Simulation summary

* intermetallic TaMnPt2 (Fmmm, #69): OFR2 density of states within about 0.4 eV of the Fermi energy 0.578 states/eV per atom, spin polarisation of the electronic states near the Fermi level -36.50 %, maximum local spin moment 3.184 Bohr magnetons
* Sc4Nb4Sn3Ge (scandium niobium tin germanide) (I4mm, #107): AM05 density of states within about 0.4 eV of the Fermi energy 0.802 states/eV per atom
* ordered BeS0.5Se0.5 (P-4m2, #115), +2% equibiaxial strain in (100): LDA computed energy band gap 2.3 eV
* KBiSSe (R3m, #160): PET-OMAD-S (machine-learned potential) single-crystal elastic constant C44 24.65 GPa, νH 0.245, vL (polycrystal) 3.529 km/s, transverse wave speed cT in a polycrystalline solid 2.050 km/s, Debye temperature from elastic wave velocities 222.5 K
* TlYTe2 (R3m): PBEsol static dielectric constant ε0 24
* intermetallic TaPt (Pmma, #51): PBEsol νH 0.305, vL (polycrystal) 4.691 km/s, transverse wave speed cT in a polycrystalline solid 2.486 km/s, Debye temperature from elastic wave velocities 328.6 K
* Ca2Zn3Se5 (calcium zinc selenide) (R3m, #160): r2SCAN hole effective mass (harmonic mean over directions) 0.498 m0
* Hf2RuN3 (hafnium ruthenium nitride) (Immm, #71): PET-OMAD-S (machine-learned potential) formation energy per atom -1.2 eV/atom
* ordered Si0.375Ge0.625 (R3m, #160): PBEsol (remark: without LO-TO splitting) top zone-centre optical mode 469 cm-1
* Sr2YNbO6 (C2/m): HSE06 ⟨d⟩ from the Y site to its 6 NNs 2.232 Å
* intermetallic Mg2PtAg (Cmmm, #65): PBEsol (remark: doubtful: it relaxed to a cell whose proportions differ from the given one's by over 8%) transverse wave speed cT in a polycrystalline solid 1.845 km/s, Debye temperature from elastic wave velocities 243.8 K
* Be2Zn3Se4Te (R3m, #160): PET-MAD-S 1.6 (machine-learned potential) modulus of rigidity (Hill average) 34.81 GPa, modulus of elasticity (Hill average) 87.76 GPa, single-crystal elastic constant C11 111.8 GPa, single-crystal elastic constant C12 37.70 GPa, single-crystal elastic constant C13 31.09 GPa, single-crystal elastic constant C33 127.0 GPa
* intermetallic In2SnBi2 (C2/m, #12): PET-OMat-S (machine-learned potential) formation energy per atom 0.0 eV/atom
* YGaO3 (yttrium gallium oxide) (R-3c, #167): HISS (remark: without LO-TO splitting) top zone-centre optical mode 771 cm-1
* MnCaSe2 (manganese calcium selenide) (R-3m, #166): LDA (remark: not the ground state) formation energy per atom -1.2 eV/atom
* CuSbS (Pnma, #62): HSE06 mean atomic volume 23 Å³/atom
* aluminum orthoniobate (I-4m2, #119), I-4m2 starting geometry: AM05 relative permittivity εr (electronic contribution, averaged over directions) 4.975, direction-averaged n(0) 2.230, signed birefringence (nε − nω) -0.022
* LaAgZnAs2 (P3m1): r2SCAN formation energy per atom -0.8 eV/atom
* Fr3Cs3H2F4 (C2/m, #12): HSE06 computed energy band gap 3.9 eV
* LiLa2RuO6 (lithium lanthanum ruthenium oxide) (C2/m, #12): PBEsol (remark: not the ground state) minimum optical phonon frequency ω_min at the Γ point (imaginary modes negative) 81.85 cm-1
* InGaAs2 (Cm), +0.75% biaxial strain in the (001) plane: r2SCAN d_max from In to its first coordination shell 2.651 Å, perpendicular strain ε⊥ along the (001) normal -0.578 %
* Ba3O2Te (P-3m1, #164): HSE06 mean atomic volume 27 Å³/atom
* Ru5PdSi4 (P4/mmm), on the lattice of Ru5GeSi4: MS2 density of states within about 0.2 eV of the Fermi energy 0.650 states/eV per atom
* InGa3P2As2 (P3m1, #156), under 4 GPa pressure: HSE06 computed energy band gap 1.5 eV